At the GFN1-xTB (tight binding) level, C2GeSi4 in Cm, #8 shows a density of states within about 0.4 eV of the Fermi energy of 0.185 states/eV per atom.
According to HSE03, a neutral rhodium-on-magnesium antisite defect in BMgPdRh2 in P4/mmm, #123 (30-atom cell) has a density of states within about 0.4 eV of the Fermi energy of 0.545 states/eV per atom.
According to LDA, Ir9Nb2Rh in P4/mmm, #123 has a density of states within about 0.4 eV of the Fermi energy of 0.784 states/eV per atom.
At the HSE12s level, an aluminum atom occupying a silicon lattice site (next to 2 Nb, 9 Si and 3 W) in Nb2Si6W in C222, #21 (2.08% Al) shows a density of states within about 0.4 eV of the Fermi energy of 0.239 states/eV per atom.
According to optB88-vdW, a neutral Se vacancy (site 3 of 4) in TiPt3Se8 in P-3m1 (36-atom cell) has a density of states within about 0.4 eV of the Fermi energy of 0.329 states/eV per atom.
According to r2SCAN+D3(BJ), a neutral rhodium-on-silver antisite defect in Ag2Cl6Rh in R-3, #148 (36-atom cell) has a density of states within about 0.4 eV of the Fermi energy of 0.606 states/eV per atom.
At the rev-vdW-DF2 level, a sulfur atom occupying a selenium lattice site (site 2 of 4) in Mo3NbSe8 in P-6m2, #187 (1 in 24) shows a density of states within about 0.4 eV of the Fermi energy of 0.243 states/eV per atom.
According to N12, ordered ScGa2.5Al0.5 in Pbam, #55 has a density of states within about 0.4 eV of the Fermi energy of 0.377 states/eV per atom.